Computed values

Formula	System	Functional	Remark	In 3d XPS binding energy shift vs. the mean over In atoms in the defect-free film [eV]
amorphous InGaZnO4 of low density (4.75 g/cm³)	In atom (with a share of the trapped electrons; neighbours O at 2.10, 2.26, 2.31, 2.42 and 2.53 Å; nearest metal Zn at 2.70 Å; 2.94 Å from the defect) at interstitial H (charge -1; as a hydroxyl; nearest metals Zn at 2.5 Å, In at 2.9 Å, Ga at 3.3 Å, Ga at 3.4 Å and Zn at 3.6 Å)	HSE06 ΔSCF on r²SCAN geometries	not checked against measurements; a learned potential made the glass; it may ionize in a larger cell; metals trap two of the electrons, and in HSE06 such forms are almost never as stable as charge +1; without the cell's charged background, about 0.2 eV higher per unit of positive charge	-0.79